Compound & Space group & System & Method & Result \\
\hline
GeSiN₂O & Cm & (001)-plane biaxial strain: -2.25% & PBE & maximum first-shell bond length around oxygen 1.769 Å; strain perpendicular to the (001) plane 0.507 % \\
MgZnO2 & Pmn21 & +0.5% biaxial strain in the (001) plane & PBEsol & maximum first-shell bond length around oxygen 2.032 Å; strain perpendicular to the (001) plane -0.760 % \\
ordered PbHf₀.₅Ti₀.₅O₃ & Pmm2 & (100)-plane biaxial strain: +2.4% & PBE & maximum first-shell bond length around oxygen 2.156 Å \\
BaCa₂Ti₃O₉ & Cmmm & pressurized to 3 GPa & r2SCAN & maximum first-shell bond length around oxygen 1.961 Å; relative volume change -1.526 % \\